Relaxed structures from a DFT study of the aqueous half-reaction [WOF3(H2O)2] + e⁻ ⇌ [WF3(OH)2(H2O)]⁻

They can include metastable forms and fragments. Learned potentials proposed many of the starting structures.

A dissolved species (3 F, 4 H, 3 O and 1 W atoms, charge -1, triplet), relaxed in B3LYP-D4 in a continuum of water:
11
pbc="F F F"
W -0.378 0.426 0.181
F -0.693 2.342 0.721
F -1.97 0.454 -1.052
F -1.742 -0.182 1.532
O 1.048 0.208 1.523
O 0.77 1.055 -1.297
O -0.049 -1.68 -0.382
H 1.224 0.975 2.092
H 1.157 0.365 -1.859
H -0.188 -1.913 -1.316
H 0.82 -2.049 -0.143

A dissolved species (3 F, 2 H, 2 O and 1 W atoms, charge -1, triplet), relaxed in B3LYP-D4 in a continuum of water:
8
pbc="F F F"
W -0.259 -0.262 0.128
F 1.332 -0.604 -1.097
F -1.854 0.046 1.346
F -0.738 -2.146 0.07
O 0.956 0.432 1.452
O -0.938 1.015 -1.145
H 1.894 0.402 1.192
H -0.393 1.117 -1.945

A dissolved species (3 F, 4 H, 3 O and 1 W atoms, charge -1, triplet), relaxed in B3LYP-D4 in a continuum of water:
11
pbc="F F F"
W 0.01 0.705 -0.168
F 0.762 0.887 -2.026
F -1.723 1.165 -1.084
F 0.362 2.655 0.198
O -0.945 0.571 1.555
O 1.809 0.262 0.512
O -0.388 -1.415 -0.613
H -1.31 -0.299 1.783
H 2.054 -0.678 0.509
H 0.394 -1.995 -0.639
H -1.026 -1.859 -0.028

A dissolved species (3 F, 4 H, 3 O and 1 W atoms, charge -1, triplet), relaxed in B3LYP-D4 in a continuum of water:
11
pbc="F F F"
W 0.333 0.143 -0.099
F 2.094 0.681 -0.914
F 0.014 2.018 0.481
F 0.625 -1.743 -0.667
O -0.65 0.5 -1.796
O 1.199 -0.259 1.651
O -1.595 -0.415 0.819
H -0.121 0.798 -2.553
H -2.382 -0.234 0.276
H 2.162 -0.147 1.697
H -1.68 -1.342 1.105

A dissolved species (3 F, 4 H, 3 O and 1 W atoms, charge -1, triplet), relaxed in B3LYP-D4 in a continuum of water:
11
pbc="F F F"
W 0.314 0.166 -0.132
F 2.102 0.676 -0.905
F 0.049 2.031 0.505
F 0.56 -1.707 -0.76
O -0.626 0.605 -1.834
O 1.123 -0.319 1.624
O -1.65 -0.365 0.721
H -0.073 0.885 -2.58
H -2.264 -0.83 0.126
H 2.088 -0.251 1.697
H -1.623 -0.891 1.539

A dissolved species (3 F, 4 H, 3 O and 1 W atoms, charge -1, triplet), relaxed in B3LYP-D4 in a continuum of water:
11
pbc="F F F"
W 0.338 0.051 -0.152
F 2.214 0.533 -0.701
F -0.062 1.97 0.186
F 0.712 -1.875 -0.478
O -0.311 0.248 -2.027
O 0.863 -0.173 1.758
O -1.717 -0.512 0.425
H 0.352 0.505 -2.688
H -1.803 -0.917 1.305
H 1.797 -0.027 1.977
H -2.383 0.196 0.394

A dissolved species (3 F, 4 H, 3 O and 1 W atoms, charge -1, singlet), relaxed in B3LYP-D4 in a continuum of water:
11
pbc="F F F"
W 0.426 0.054 0.359
F 0.304 0.206 2.394
F -0.056 -1.892 0.638
F 2.338 -0.624 0.113
O -1.696 0.357 0.826
O 0.686 1.742 -0.023
O 0.586 -0.575 -1.736
H -2.309 0.789 0.212
H -1.837 0.745 1.71
H 0.051 -0.179 -2.44
H 1.508 -0.622 -2.053

A dissolved species (3 F, 1 O and 1 W atoms, charge -1, singlet), relaxed in B3LYP-D4 in a continuum of water:
5
pbc="F F F"
W -0.107 0.065 0.041
F -0.314 -1.414 1.208
F 0.647 1.543 -0.875
F 1.473 -0.919 -0.622
O -1.699 0.725 0.248

A dissolved species (3 F, 4 H, 3 O and 1 W atoms, charge -1, singlet), relaxed in B3LYP-D4 in a continuum of water:
11
pbc="F F F"
W 0.246 -0.187 0.203
F -0.107 0.9 1.895
F 2.072 0.44 0.373
F 0.837 -1.242 -1.452
O 0.649 -1.957 0.973
O -0.153 1.851 -0.533
O -1.609 -0.494 -0.123
H 0.983 -2.541 0.261
H -0.327 2.121 -1.447
H -0.595 2.487 0.059
H -1.996 -1.378 -0.209

A dissolved species (3 F, 2 H, 2 O and 1 W atoms, charge -1, singlet), relaxed in B3LYP-D4 in a continuum of water:
8
pbc="F F F"
W -0.076 0.057 -0.379
F -1.534 -0.032 -1.609
F -1.413 0.523 1.079
F 0.937 0.328 -2.034
O -0.397 -1.569 0.642
O 1.434 0.671 0.542
H 2.059 1.394 0.376
H -1.011 -1.372 1.384

A dissolved species (3 F, 4 H, 3 O and 1 W atoms, charge -1, singlet), relaxed in B3LYP-D4 in a continuum of water:
11
pbc="F F F"
W 0.343 0.085 -0.059
F 2.175 0.61 -0.696
F 0.002 1.864 0.554
F 0.609 -1.71 -0.663
O -0.751 0.473 -1.747
O 1.39 -0.317 1.645
O -1.602 -0.464 0.568
H -0.237 0.8 -2.5
H -2.373 -0.409 -0.027
H 2.332 -0.114 1.5
H -1.889 -0.817 1.425

A dissolved species (3 F, 2 H, 2 O and 1 W atoms, charge -1, singlet), relaxed in B3LYP-D4 in a continuum of water:
8
pbc="F F F"
W 0.008 0.371 0.487
F -1.473 1.517 0.048
F 0.046 1.563 2.04
F 1.492 -0.394 1.442
O -1.078 -1.075 -0.249
O 1.053 0.029 -1.124
H -1.121 -1.105 -1.226
H 1.073 -0.905 -1.418

A dissolved species with 12 outer waters (3 F, 28 H, 15 O and 1 W atoms, charge -1, triplet), relaxed in B3LYP-D4 in a continuum of water:
47
pbc="F F F"
W -1.006 0.021 0.058
F -1.614 -0.32 -1.839
F -2.965 -0.175 0.473
F -1.258 2.02 -0.225
O -0.586 0.349 1.956
O 0.861 0.16 -0.602
O -0.798 -2.104 0.357
H -0.348 -0.439 2.471
H 1.321 -0.702 -0.695
H 0.099 -2.434 0.076
H -0.959 -2.401 1.303
O 1.421 1.93 -2.627
H 2.25 2.358 -2.318
H 1.198 1.29 -1.909
O -2.285 1.492 3.673
H -1.579 1.194 3.037
H -1.837 2.022 4.348
O -0.359 -1.456 -3.959
H 0.283 -0.783 -4.292
H -0.801 -1.036 -3.189
O 1.164 -3.517 -3.124
H 0.609 -4.312 -3.123
H 0.571 -2.785 -3.451
O 1.472 0.416 -4.855
H 1.534 0.998 -4.05
H 2.345 0.002 -4.935
O -3.077 -1.129 4.066
H -3.2 -1.331 5.005
H -2.817 -0.177 4.037
O 0.438 3.67 1.115
H 1.236 3.102 1.096
H -0.229 3.127 0.642
O -1.304 -2.817 2.856
H -0.508 -2.846 3.408
H -1.917 -2.184 3.313
O 3.704 3.049 -1.418
H 3.427 2.604 -0.581
H 4.528 2.61 -1.675
O 1.62 -2.57 -0.654
H 2.337 -3.043 -0.207
H 1.512 -2.993 -1.55
O -4.329 1.821 1.759
H -3.71 1.882 2.514
H -3.921 1.119 1.21
O 2.545 1.818 0.742
H 2.985 1.344 1.463
H 1.949 1.157 0.302

A dissolved species with 12 outer waters (3 F, 28 H, 15 O and 1 W atoms, charge -1, triplet), relaxed in B3LYP-D4 in a continuum of water:
47
pbc="F F F"
W -0.618 0.148 -1.222
F 0.583 -0.419 -2.748
F -2.003 0.238 -2.714
F -0.165 2.087 -1.648
O -1.97 0.724 0.086
O 0.914 0.043 0.01
O -1.113 -1.918 -0.839
H -2.434 0.023 0.581
H 1.518 -0.731 -0.014
H -0.317 -2.518 -0.708
H -1.659 -2.017 -0.011
O -4.549 0.996 -2.05
H -4.488 1.203 -1.106
H -3.635 0.735 -2.292
O -0.101 -0.902 2.548
H 0.247 -0.641 1.669
H -0.132 -0.041 3.03
O 4.236 0.203 1.507
H 4.414 -0.056 2.423
H 3.556 0.913 1.571
O -2.424 -1.762 1.486
H -2.873 -2.479 1.958
H -1.63 -1.508 2.03
O 0.983 -3.49 -0.444
H 0.836 -4.055 0.33
H 1.755 -2.922 -0.208
O 3.078 -1.757 -0.095
H 3.267 -1.434 -1.009
H 3.52 -1.12 0.516
O 0.479 3.881 0.275
H 0.316 3.285 -0.49
H -0.29 3.691 0.855
O 3.242 -0.784 -2.657
H 2.271 -0.651 -2.756
H 3.479 -1.432 -3.338
O 0.066 1.693 3.539
H 0.85 1.802 2.95
H -0.65 2.133 3.028
O 2.03 1.908 1.553
H 1.705 2.748 1.158
H 1.604 1.221 0.972
O -2.307 -1.915 -4.367
H -3.233 -2.183 -4.276
H -2.214 -1.146 -3.766
O -1.706 2.846 1.72
H -2.562 3.273 1.865
H -1.876 2.089 1.096
